DFT results

When an O atom (neighbours Zn at 1.88 Å (which has 4 O), In at 2.09 Å (5 O), In at 2.09 Å (6 O)) in a-InGaZnO4 (cooling rate 3 K/ps) (quenched sample no. 8, free of defects, convolved with a 1 eV broadening function, energies calibrated on the observed peak of ZnO) is calculated with LAK with a full core hole on r2SCAN geometries (remark: such values missed their lab check; a learned potential made the glass), the oxygen K-edge photoabsorption onset (defined by σ reaching 0.25 Mb) is 531.32 eV, the O K-edge XAS centroid (528–548 eV) is 538.16 eV, the 1st peak energy in O K-XANES (of 3 peaks) is 532.5 eV, the energy of the 2nd of 3 maxima in the oxygen K-edge X-ray absorption spectrum is 537.9 eV and the energy of the 3rd of 3 absorption maxima at the oxygen K edge is 540.1 eV.